crystal  space group  case  theory  remark  result
Si-H bond cleavage in Si(SiH3)3-H (Si cluster model) by aqueous HCl  -  1 M pre-complexed etchant, +3 explicit H2O, direct reaction, no adduct formed  r2SCAN-D4/SMD//B3LYP-D4  this method missed its lab check  Gibbs energy of the reactant complex relative to the separated reactants (25 °C) 32.7 kJ/mol; Gibbs energy of the transition state relative to the separated reactants (Si-Cl forms, Si-H breaks and H transfer, 25 °C) 96.0 kJ/mol; Gibbs energy of the product complex relative to the separated reactants (25 °C) 3.7 kJ/mol
bare TiN(100)  -  reaction HfCl4 → HfCl3* + Cl* at a full inhibitor layer of acetylacetone (enol) (bound by Hacac → C5H7O2* + ½ H2; 3.4 per nm²), less one molecule per cell,, 1.78 nm² cell  optB88-vdW//r2SCAN+rVV10  not checked against measurements; the top may be a constrained point on the way into the layer  transition-state energy (relative to the separated reactants) -0.94 eV; shift of the transition-state energy by the inhibitor (inhibited less uninhibited surface, each at its best site) 0.90 eV
SbH(NCO)⁻ + H dissociation channel of isolated SbH2(NCO)⁻  -  -  ωB97M-V//ωB97X-D3(BJ)  not checked against measurements  dissociation energy at 0 K 1.75 eV
reaction Ni(CH2CHCH)(Cp)* → Ni(Cp)* + CH2CHCH* on Ni-terminated δ-Ni2Si(100) (axes b < a < c)  -  -  RPBE//rev-vdW-DF2  this method puts whole depositions too far uphill  reaction energy (each species adsorbed separately) -0.13 eV
the gas-phase dissociative ionization e⁻ + PGMEA → CH3OCH2C(CH3)OC(O)CH3 + H⁺ + 2 e⁻  -  parent molecule: 1-methoxy-2-propyl acetate  ωB97M-V//ωB97X-D3(BJ)  -  thermochemical threshold energy at 0 K 17.61 eV
N on O's site in amorphous In-Zn oxide (In:Zn = 1:2)  -  charge +1, as N bonded to an O, with O bonded to Zn at 2.13 Å, In at 2.21 Å, and N bonded to Zn at 1.92 Å, In at 2.08 Å, In at 2.13 Å  r2SCAN  a learned potential made the glass  O-N bond length 1.478 Å; highest harmonic wavenumber of the defect's atoms, with the host held 813 cm-1; Bader charge of that O -0.84 e; Bader charge of that N -0.85 e
Mo2C  Pbcn  interstitial Cu  r2SCAN  not checked against measurements  solution energy (against bulk Cu) 3.86 eV
H-Ge(111) surface with each top Ge atom singly terminated  -  etch step (*Ge)3GeF + HF(g) + H2O(g) → (*Ge)2GeF2 + *GeH + H2O(g) (HF breaking the Ge-Ge back bond, with H2O as the proton's relay), 1.25 nm² surface cell  HSE06-D3(BJ)//r2SCAN+rVV10 with a ωB97M-V cluster correction  r2SCAN+rVV10 missed its lab check on barriers  activation barrier (from the adsorbed state) 2.61 eV; transition-state energy (relative to the separated reactants) 1.74 eV; reverse barrier (from the adsorbed products) 1.69 eV
CH2-bridged OSG (SiCOH) with CH2 at 25% of the bridging sites (modeled as Si32C16O48H32)  -  one HF molecule, saddle-point configuration at the limiting constriction of one cell, centered 2.26 Å from the nearest atom of the unperturbed glass matrix, minimum contact distance 1.99 Å (H to H)  r2SCAN+rVV10  the glass is a bond-switching model  Bader charge of the molecule -0.03 e; bond length in the molecule 0.938 Å; largest displacement of an atom of the glass 0.22 Å; strain energy of the glass 0.04 eV
V  Im-3m  C trapped at a vacancy, C next to 6 V, including the vacancy's formation, C taken from diamond  PBEsol on rescaled r2SCAN geometries  not checked against measurements; run without spin, though r2SCAN would give the crystal moments  solution energy (without zero-point energy) 1.15 eV
substitutional Zr_Hf defect at the (010) 180° domain wall of Pca2_1 Hf0.5Zr0.5O2  -  with the tetragonal pattern kept and the polar layers in register, cations ordered in planes that alternate along c, at +1% biaxial strain across the polar axis, charge 0, defect at (0, 0, 0) of the non-polar parent's cell, one defect per 53 Å² of wall, wall moving with oxygen staying in its cation tetrahedron  r2SCAN on r2SCAN+rVV10 geometries  not checked against measurements  barrier for the wall to step through the defect (easier direction) 0.147 eV; barrier for the wall to step through the defect (harder direction) 0.172 eV; highest overall climb for the wall to pass the defect (easier direction) 0.222 eV; highest overall climb for the wall to pass the defect (harder direction) 0.223 eV; barrier for the same area of wall without the defect 0.203 eV
gas-phase reaction Ti(OEt)4 + HF → TiF(OEt)3 + EtOH  -  -  ωB97M-V//PBE0-D3(BJ)  not checked against measurements  reaction enthalpy at 298 K -48.5 kJ/mol; Gibbs energy of reaction at 298 K and 1 bar -53 kJ/mol; Gibbs energy of reaction at 500 K and 1 bar -59 kJ/mol; Gibbs energy of reaction at 700 K and 1 bar -65 kJ/mol
monoclinic hafnia  -  defect pair of a Sn-for-Hf substitution and a N-for-O substitution (Sn_Hf–N_O), charge -1, on the O site with 4 Hf at 2.14 to 2.25 Å, atom: N with 1 Sn at 2.06 Å, 3 Hf at 2.15 to 2.21 Å and 1 O at 2.57 Å, part of the defect  r2SCAN ΔSCF  such values missed their lab check  core-level N 1s binding-energy shift (relative to N on O's site at charge -1) 0.35 eV; initial-state part of the N 1s shift (relative to N on O's site at charge -1) 0.43 eV; final-state (screening) part of the N 1s shift (relative to N on O's site at charge -1) -0.08 eV
O vacancy with 2 Al in place of Zr and Hf beside it near the interface of orthorhombic Hf0.5Zr0.5O2(100) on amorphous SiO2  -  located 0.7 Å inside the orthorhombic Hf0.5Zr0.5O2 layer from interface 1  HSE06  one site in one model; includes a wider rearrangement of the stack; this method missed its lab check  transition level above valence band of orthorhombic Hf0.5Zr0.5O2 (0/-2) 5.36 eV
[Ru(SO4)(H2O)5] (solvent: water)  -  octahedral, singlet, ligand bound by 1 sulfuryl O; ligand, in any protonation state: sulfate  B3LYP-D4/C-PCM with no outer waters  a structure keeps a stray imaginary mode  bond length from Ru to the ligand's sulfuryl O 2.120 Å; shortest bond length from Ru to water 2.136 Å; longest bond length from Ru to water 2.159 Å
the product complex of the gas-phase protolysis RhCp(CO)2 + HI → RhI(CO)2 + CpH  -  singlet  ωB97M-V//ωB97X-D3(BJ)  not checked against measurements  enthalpy at 298 K relative to the separated reactants -47.7 kJ/mol